Calculated properties

Compound & Space group & Method & Result \\
\hline
RuAlTa & Pmma & HSE06 & calculated energy gap 0.0 eV \\
Bi$_{2}$In$_{8}$AsP$_{3}$ & Pm & r2SCAN & Debye temperature (elastic) 201.7 K \\